When Zn3SSeTe (space group Cm) (+2.25% shear deformation between [001] and [010]) is calculated with PBEsol+D3(BJ), the theoretical band gap E_g is 1.0 eV. We ran HSE06 on W2NbC2Si (space group Amm2) and found that its theoretical band gap E_g is 0.0 eV.